compound; case; method; remark; result
amorphous SiO2 with 4.1 F per nm²; reaction Ru(tmm)(CO)3 → Ru(tmm)(CO)2* + CO (Ru(tmm)(CO)3 = tricarbonyl(trimethylenemethane)ruthenium), 1.45 nm² cell, gas at 10 Pa; transition-state theory on r2SCAN+rVV10; "this method missed its lab check on sticking probabilities; a lower path may exist; one patch of a glass that a learned potential made; the slab has a lower form"; "common logarithm of the net per-site reaction rate in s⁻¹ at 150 °C, competition from other reactions ignored -17.2; common logarithm of the net per-site reaction rate in s⁻¹ at 250 °C, competition from other reactions ignored -13.9; common logarithm of the net per-site reaction rate in s⁻¹ at 350 °C, competition from other reactions ignored -11.6; common logarithm of the net per-site reaction rate in s⁻¹ at 450 °C, competition from other reactions ignored -9.9"
W(110) surface covered by half a monolayer of oxygen on triply coordinated sites in a (2×1) pattern; reaction H2 → H* + H* (with one H going to the surface's O), 1.13 nm² supercell, gas pressure 10 Pa; transition-state theory on optB88-vdW//r2SCAN+rVV10; "r2SCAN+rVV10 missed its lab check on barriers; a lower path may exist; the product can fall back, so it assumes a further step that takes 1 s; with estimated vibrations"; "common logarithm of the net per-site reaction rate in s⁻¹ at 150 °C, competition from other reactions ignored -11.2; common logarithm of the net per-site reaction rate in s⁻¹ at 250 °C, competition from other reactions ignored -11.1; common logarithm of the net per-site reaction rate in s⁻¹ at 350 °C, competition from other reactions ignored -11.0; common logarithm of the net per-site reaction rate in s⁻¹ at 450 °C, competition from other reactions ignored -11.0"
amorphous HfO₂ surface with an OH density of 6.7 nm⁻²; reaction O-H* + MoO2Br2 → O-MoO2Br* + HBr, 1.19 nm² supercell, gas pressure 10 Pa; transition-state theory on rev-vdW-DF2//r2SCAN+rVV10; "this method missed its lab check on sticking probabilities; one patch of a glass that a learned potential made; with estimated vibrations"; "common logarithm of the net per-site reaction rate in s⁻¹ at 150 °C, competition from other reactions ignored 3.7; common logarithm of the net per-site reaction rate in s⁻¹ at 250 °C, competition from other reactions ignored 4.1; common logarithm of the net per-site reaction rate in s⁻¹ at 350 °C, competition from other reactions ignored 3.9; common logarithm of the net per-site reaction rate in s⁻¹ at 450 °C, competition from other reactions ignored 3.4"
bare Ru(0001) slab; reaction HexSH → C6H13S* + H* (HexSH = hexanethiol), 1.01 nm² supercell, gas pressure 10 Pa; transition-state theory on optB88-vdW//r2SCAN+rVV10; "r2SCAN+rVV10 missed its lab check on sticking probabilities; an upper limit; no saddle was found"; "common logarithm of the net per-site reaction rate in s⁻¹ at 150 °C, competition from other reactions ignored 4.4; common logarithm of the net per-site reaction rate in s⁻¹ at 250 °C, competition from other reactions ignored 4.3; common logarithm of the net per-site reaction rate in s⁻¹ at 350 °C, competition from other reactions ignored 4.3; common logarithm of the net per-site reaction rate in s⁻¹ at 450 °C, competition from other reactions ignored 4.3"
amorphous Si₃N₄ surface with 4.3 NH₂ nm⁻² and 4.3 NH nm⁻²; "reaction [C2H2N3]* + Mo(CO)6 → [C2H2N3]Mo(CO)5* + CO at a full inhibitor layer of 1,2,4-triazole (bound by triazole + NH2* → C2H2N3* + NH3; 3.4 per nm²), less one molecule per cell,, 1.16 nm² supercell, gas pressure 10 Pa"; transition-state theory on ωB97M-V//r2SCAN+rVV10; "not checked against measurements; its edge-sharing tetrahedra may be unusually reactive; one patch of a glass that a learned potential made; the slab has a lower form; with estimated vibrations"; "common logarithm of the net per-site reaction rate in s⁻¹ at 150 °C, competition from other reactions ignored -6.2; common logarithm of the net per-site reaction rate in s⁻¹ at 250 °C, competition from other reactions ignored -4.9; common logarithm of the net per-site reaction rate in s⁻¹ at 350 °C, competition from other reactions ignored -4.1"
amorphous Al₂O₃ surface with an OH density of 7.2 nm⁻²; "reaction O-[C3H9Si]* + AlMe3 → O-AlMe2* + [C3H9Si]Me (AlMe3 = trimethylaluminium) at a full inhibitor layer of (dimethylamino)trimethylsilane (bound by SiMe3(NMe2) + H* → SiC3H9* + C2H7N; 2.7 per nm²), 1.11 nm² supercell, gas pressure 10 Pa"; transition-state theory on ωB97M-V//r2SCAN+rVV10; "not checked against measurements; one patch of a glass that a learned potential made; the slab has a lower form; with estimated vibrations"; "common logarithm of the net per-site reaction rate in s⁻¹ at 150 °C, competition from other reactions ignored -8.2; common logarithm of the net per-site reaction rate in s⁻¹ at 250 °C, competition from other reactions ignored -7.1; common logarithm of the net per-site reaction rate in s⁻¹ at 350 °C, competition from other reactions ignored -6.3"
bare TiN(100) slab; "reaction MoOF4 → MoOF3* + F* at a full inhibitor layer of butanethiol (bound by BuSH → C4H9S* + ½ H2; 5.6 per nm²), less one molecule per cell,, 1.78 nm² supercell, gas pressure 10 Pa"; transition-state theory on optB88-vdW//r2SCAN+rVV10; "not checked against measurements; from a constrained structure, not a true saddle; the adsorbed precursor is ionized, so this holds only at about one per cell; the inhibitors move aside, over an unknown barrier; the product can fall back, so it assumes a further step that takes 1 s; the reference layer relaxed to a lower form; the top may be a constrained point on the way into the layer; with estimated vibrations"; "common logarithm of the net per-site reaction rate in s⁻¹ at 250 °C, competition from other reactions ignored 3.9; common logarithm of the net per-site reaction rate in s⁻¹ at 400 °C, competition from other reactions ignored 0.1; common logarithm of the net per-site reaction rate in s⁻¹ at 550 °C, competition from other reactions ignored -2.5"